{"formula": "(0001) surface of ruthenium carrying 1.0 Cl per nm² on the terrace", "case": "etch step *RuO2Cl + *Cl → RuO2Cl2(g) (the Ru is an adatom, and takes Cl from the terrace), simulation cell with a 1.01 nm² cross-section parallel to the surface", "xc": "rev-vdW-DF2//r2SCAN+rVV10", "remark": "not checked against measurements; the initial surface has a lower form", "energy of reaction with the products at infinite separation [eV]": 5.81}